With PBEsol, we obtain for orthorhombic NbIrSi (space group Imma) a formation energy of -0.72 eV per atom.
With LDA, we obtain for CsIF6 (space group R-3) a formation energy of -2.23 eV per atom.
Calculations on In3As2Sb (space group Immm) with HSE06 yield a formation energy of -0.04 eV per atom.
Calculations on trigonal CrRhF6 (space group P-31c) with r2SCAN yield a formation energy of -2.42 eV per atom.
With PBEsol, we obtain for monoclinic Si2Ge3C (space group Cm) a formation energy of 0.21 eV per atom.
Calculations on cubic Cu7Fe (space group Fm-3m) with RPA@PBEsol (remark: not the ground state; doubtful: it includes the strain energy of another functional's geometry) yield a formation energy of 0.09 eV per atom.
Calculations on monoclinic Ba5YN6 (space group C2/m) with MACE-MPA-0 (machine-learned potential) yield a formation energy of -0.21 eV per atom.
With GAM, we obtain for orthorhombic Hf3Sc3Rh4In6 (space group Amm2) a formation energy of -0.48 eV per atom.
With HSE06, we obtain for hexagonal FeS (space group P63/mmc) (remark: doubtful: a missing or small moment may come from starting with too little spin, or none) a formation energy of -0.07 eV per atom. Experiment gives FeS (phase not stated) a formation enthalpy of -95.12 kJ/mol (298.15 K).
Calculations on trigonal Co2ScO6 (space group P-31m) with LDA (remark: doubtful: it includes the strain energy of another functional's geometry) yield a formation energy of -2.07 eV per atom.
With HSE06, we obtain for tetragonal YNbSe4 (space group I41/a) a formation energy of -1.16 eV per atom.
Calculations on orthorhombic SrSnS2 (space group Pmc21) with HSE06 (remark: doubtful: it includes the strain energy of another functional's geometry) yield a formation energy of -1.37 eV per atom.